At the DFT (PBEsol) level, FeSe [P63/mmc] shows a cell parameter a of 3.718 Å and a length of lattice vector c of 4.885 Å. Experimentally, FeSe (P63/mmc) has a = 3.62, c = 5.92 Å (NiAs type, 298 K).
According to DFT-LDA, a 2D form of rhombohedral SbI$_{3}$ (2 monolayers) has an E$_{vac}$ − E$_{CBM}$ of 4.20 eV.
At the PET-MAD-S 1.6 (machine-learned potential) level, the (11$\bar{2}$0) surface plane of rhombohedral ZnGeN$_{2}$ [#160] (6.4 Å thick) shows a specific surface energy of 1.37 J m⁻².
At the rev-vdW-DF2 level, a neutral C vacancy (site 2 of 2) in graphite (C) [P63/mmc] (36-atom cell, from the pure elements) shows a ΔE$_{f}$ of 7.80 eV.
At the DFT (PBE) level, a sheet of InGaSeTe shows a cell parameter a of 4.090 Å, an avg. NN distance r$_{NN}$ of 2.658 Å, a thickness t measured between outermost atomic centres of 5.233 Å and an average distance from Ga to its 4 nearest neighbors of 2.603 Å.
At the DFT-LDA level, a (11$\bar{2}$0)-cut slab of HfWC (roughly 8 angstroms thick) shows a mean density of states in a window of roughly ±0.2 eV centred on E$_{F}$ of 0.718 states/eV per atom.
At the SevenNet-l3i5 (machine-learned potential) level, rhombohedral NaAgBi$_{2}$O$_{6}$ [#146] shows a bulk modulus of 60 GPa.
According to r2SCAN meta-GGA, monoclinic Mg$_{3}$Al$_{2}$Cd$_{2}$ [#8] (remark: doubtful: it includes the strain energy of another functional's geometry) has an alloy formation enthalpy from the C2/m parent compounds Mg$_{3}$Al$_{4}$ and Mg$_{3}$Cd$_{4}$ of 39.42 meV/atom.
At the DFT (PBEsol) level, the (0001) surface plane of hexagonal Li$_{3}$Ag [#194] (4.6 Å thick) shows an avg. NN distance r$_{NN}$ of 2.629 Å, a z$_{max}$ − z$_{min}$ of the slab's atomic positions of 2.380 Å and a closest atom–atom distance of 2.629 Å.
At the r2SCAN meta-GGA level, rhombohedral ScIn$_{5}$N$_{6}$ [#146] shows a calculated widest gap in the density of states around E$_{F}$ of 0.916 eV and a calculated ε(lowest unoccupied) − ε(highest occupied) of 0.916 eV.
According to DFT (PBEsol), the (11$\bar{2}$0) surface plane of trigonal ordered ZnS$_{0.5}$Se$_{0.5}$ [#156] (7.8 Å thick) has an ionisation energy of 6.01 eV.
According to DFT (PBEsol), a 2D form of hexagonal BN [#187] (1L nanosheet) has an ionisation energy of 5.91 eV.